YZrNi4Al2 (space group No. 187), in the ScZrNi4Al2 lattice by r2SCAN meta-GGA → DOS near E_F (about ±0.2 eV) 0.685 states/eV per atom
CrB-type ScSi (space group Cmcm), at 7.5 GPa by r2SCAN meta-GGA → volume per atom 17.0 Å³/atom